Q: What does rev-vdW-DF2 give for MoO2(acac)2 adsorbed on Mo(321) (acac: acetylacetonate) (remark: this method missed its lab check; some starts fell apart, so it may be short-lived)?
A: The E_ads (negative if bound) is -6.73 eV and the ΔE_form (ref. Mo(s), CH4(g), H2O(g), H2(g)) is 3.55 eV.

Task: estimate the RPBE result for SiH3Cl on Ir(111) precovered with 0.25 ML O in fcc sites, (2×2) cell (coverage 0.98 × 10¹⁴ cm⁻², molecular state) (remark: not checked against measurements; at best metastable, as a reacted form is lower in r2SCAN+rVV10).
Answer: adsorption energy E_ads (negative = exothermic) -0.02 eV

Task: estimate the RPBE-D3//r2SCAN+rVV10 result for AlMe2(OiPr) adsorbed on bare Si(100), with buckled dimers (p(2×2)) (coverage 0.85 per nm², intact) (remark: the same calculation in r2SCAN+rVV10 missed its lab check; counts from the monomer, though the vapour can be largely dimers; at best metastable, as a reacted form is lower in r2SCAN+rVV10).
Answer: adsorption energy E_ads (negative = exothermic) -2.31 eV

Q: What does vdW-DF2 give for SiMe3(NHSiMe3) adsorbed on TiN(111), with a full layer of O in the places of the next N, and H on one O in three (coverage 0.62 × 10¹⁴ cm⁻², molecular state) (remark: not checked against measurements; an idealized termination)?
A: The adsorption energy E_ads (negative = exothermic) is -0.89 eV.

Task: estimate the HSE06-D3//r2SCAN+rVV10 result for benzotriazole adsorbed on amorphous SiO2 with 4.1 F per nm² (coverage 0.69 × 10¹⁴ cm⁻², molecular state) (remark: not checked against measurements; one small patch, and a learned potential made the glass; the surface is metastable, as it has a lower form).
Answer: adsorption energy E_ads (negative = exothermic) -0.89 eV

Task: estimate the optB88-vdW//rev-vdW-DF2 result for Al(EtCp) adsorbed on Al/Ir-terminated IrAl(110) (remark: the same calculation in rev-vdW-DF2 missed its lab check).
Answer: E_ads (negative if bound) -3.52 eV and formation energy referenced to solid Al and gas-phase CH4 and H2 4.20 eV

Q: What does HSE06-D3//r2SCAN+rVV10 give for pyridine adsorbed on hydroxylated rutile SnO2(110), with 4.7 terminal OH and 4.7 bridging OH per nm² (coverage 0.78 per nm², intact) (remark: not checked against measurements; depends on the slab's thickness)?
A: The adsorption energy E_ads (negative = exothermic) is -0.78 eV.

Task: estimate the r2SCAN+rVV10 result for SiMe3(OH) adsorbed on amorphous HfO2 with 6.7 OH per nm² (coverage 0.84 × 10¹⁴ cm⁻², molecular state) (remark: not checked against measurements; one small patch, and a learned potential made the glass).
Answer: adsorption energy E_ads (negative = exothermic) -1.32 eV

Task: estimate the rev-vdW-DF2 result for HCHO adsorbed on the Si-terminated Mo3Si(110) surface (remark: this method missed its lab check).
Answer: E_ads (negative if bound) -1.30 eV and formation energy relative to CH4(g), H2O(g) and H2(g) 1.04 eV

Q: What does rev-vdW-DF2//r2SCAN+rVV10 give for trisilylamine adsorbed on 4H-SiC(0001), with one H on each top Si atom (coverage 1.02 per nm², intact) (remark: not checked against measurements)?
A: The adsorption energy E_ads (negative = exothermic) is -0.36 eV.

Task: estimate the rev-vdW-DF2//r2SCAN+rVV10 result for atomic F adsorbed on hydroxylated α-Al2O3(0001), with 15.3 bridging OH per nm² (0.73/nm² coverage) (remark: not checked against measurements; at best metastable, as a reacted form is lower in r2SCAN+rVV10).
Answer: adsorption energy E_ads (negative = exothermic) -1.71 eV and E_ads (vs. ½ F2) -0.53 eV

Q: What does RPBE-D3//r2SCAN+rVV10 give for the β-Si3N4(0001) surface bearing 6.0 NH2 and 6.0 NH per nm², with adsorbed RuO4 (coverage 0.67 × 10¹⁴ cm⁻², molecular state) (remark: not checked against measurements; the gap nearly closes, so it's sensitive to the cell and method)?
A: The adsorption energy E_ads (negative = exothermic) is -0.70 eV.